Within r2SCAN, HfTa2AlC4 (space group P1) (P1 order with 58% unlike pairs) is found to have a ΔHf of -0.61 eV atom⁻¹.